Simulation summary

monoclinic Au2La3Si4 [C2/m] / PET-OMAD-S (machine-learned potential) / ΔH_f -0.87 eV per atom